Crystal	Case	Method	Shortest bond from adsorbate O to surface Ir [Å]	O-H bond length within the adsorbate [Å]
OH on (211)-oriented iridium with a preadsorbed MeCp density of 1.6 × 10¹⁴ cm⁻²	simulation cell of 1.82 nm² in the surface plane	rev-vdW-DF2	2.12	0.98